Computed values

formula & space group & theory & remark & top optical phonon [cm⁻¹] \\
\hline
skutterudite cobalt triarsenide & #204 & BLYP & without LO-TO splitting & 273 \\